{"formula": "Bi₃In₃S₈", "sg": "R3̄m, #166", "case": "valence-band holes", "xc": "r2SCAN + spin-orbit coupling", "remark": "The undoped crystal's own electrons and holes change the coefficient by 10 μV/K or more up to 10²¹ per cm³ at 300 K, up to 10²¹ at 600 K and up to 10²¹ at 900 K, and the second set's often at heavier doping and lower temperature too. Those values, of which some even have their sign reversed, hang on the overlap, and on giving electrons and holes the same relaxation time. r2SCAN can close a real gap. HSE06 gives these bands no gap", "Seebeck coefficient at 600 K (doping 1e+18 per cm³) [μV/K]": -4, "Seebeck coefficient at 600 K (doping 1e+19 per cm³) [μV/K]": -5, "Seebeck coefficient at 600 K (doping 1e+20 per cm³) [μV/K]": -5, "Seebeck coefficient at 600 K (doping 1e+21 per cm³) [μV/K]": -8}
{"formula": "SrHfO3", "sg": "Pnma", "case": "at 600 K", "xc": "DFT (r2SCAN)", "lattice thermal conductivity [W/(m K)]": 2.5, "isotopically pure lattice thermal conductivity [W/(m K)]": 2.5, "lattice thermal conductivity in 100 nm grains [W/(m K)]": 2.2, "lattice thermal diffusivity [mm²/s]": 0.87, "isochoric heat capacity [MJ/(m³ K)]": 2.86, "heat capacity weighted anharmonic linewidth percent of frequency": 6.2}
{"formula": "Al₂Se₃", "sg": "Cc, #9", "xc": "r2SCAN+rVV10", "isochoric specific heat at 298 K [J/(g K)]": 0.384}
{"formula": "CaLa₂O₆Pd", "sg": "P2₁/c, #14", "case": "at 600 K", "xc": "DFT (r2SCAN)", "lattice thermal conductivity within one 100 nm grain (a) [W/(m K)]": 1.6, "lattice thermal conductivity within one 100 nm grain (b) [W/(m K)]": 1.5, "lattice thermal conductivity within one 100 nm grain (c) [W/(m K)]": 1.5}
{"formula": "HfZrSi2O8", "sg": "I-4m2", "xc": "DFT (r2SCAN)", "powder d [pm/V]": 0.04, "largest d with pump and harmonic polarised alike [pm/V]": 0.06, "Miller ratio [pm/V]": 0.002}
{"formula": "HfSn₂", "sg": "P6₂22, #180", "xc": "PBEsol + spin-orbit coupling", "phonon energy below which half of the resistivity at 77 K lies [meV]": 11}
{"formula": "Mg₃MoN₄", "sg": "C2/m, #12", "xc": "DFT (r2SCAN)", "rms displacement along one axis at 0 K (Mg) [Å]": 0.050, "rms displacement along one axis at 0 K (Mo) [Å]": 0.031, "rms displacement along one axis at 0 K (N) [Å]": 0.053}
{"formula": "Pt3Ge2", "sg": "Cmcm", "xc": "DFT (r2SCAN)", "percent change of axes for 1 percent of volume (a)": 0.61, "percent change of axes for 1 percent of volume (b)": 0.31, "percent change of axes for 1 percent of volume (c)": 0.08}